DFT results

BaHgIn in P6₃/mmc; r2SCAN; magnetic moment per atom: 0.0 μB per atom
Rb₃Mn₂Sb₂F₁₃ in C2/m; r²SCAN+U; V/N: 16 Å3/atom
CsAu₃S₂ in Cmcm; r²SCAN+rVV10; magnetic moment per atom: 0.0 μB per atom
CaNi₂SiAs in P4/nmm; r²SCAN+rVV10; formation enthalpy: -0.7 eV/atom
ScIrSi in Pnma; r2SCAN; shear modulus μ: 98 GPa; Young's modulus: 249 GPa
GdAg₂ in I4/mmm; PBE; largest site-resolved magnetic moment: 7.00 Bohr magnetons; saturation magnetization: 0.00 T; magnitude of the spin polarisation of the Fermi-level density of states: 0.0 %; ferromagnetic stabilization energy relative to the lowest competing magnetic order: -10 meV per magnetic atom
CoSb₂ in Pa3̄; PBE; magnetic moment per atom: 0.0 μB per atom
tetragonal CsHF₂; r2SCAN; cesium p-band centre (occupied states only): -4.30 eV
LaCuOTe in P4/nmm; r²SCAN+rVV10; theoretical density: 7.15 g cm⁻³; formation energy with respect to competing phases: 0 meV/atom; cohesive energy E_c: 5.53 eV/atom
Ti2CuBe3 in R-3m; LDA; theoretical density: 4.71 g cm⁻³; DOS at E_F: 0.72 per eV per atom
TaFeGe in Pnma; r2SCAN; bulk modulus B_0: 185 GPa
TaTeSe in P63mc; optB86b-vdW; magnetic moment per atom: 0.0 μB per atom
InSe in C2/m; HSE06; calculated band gap: 1.8 eV [expt.: InSe (ε and β): band gap = 1.25 eV (298 K, direct, approximate)]
Na2(NH3)H2 in Cm; HSE06; calculated smallest direct gap: 4.82 eV
CuCrF₆ in P2/c; PBE+U; V/N: 12 Å3/atom
Mn₂FeCl₆ in Pnnm; r2SCAN; theoretical density: 3.24 g cm⁻³; formation energy with respect to competing phases: 11 meV/atom; cohesive energy E_c: 3.53 eV/atom